monoclinic ordered Ta0.4Nb0.6C (C2/m, No. 12) was studied in PET-OMat-S (machine-learned potential), where its formation energy per atom equals -0.58 eV/atom.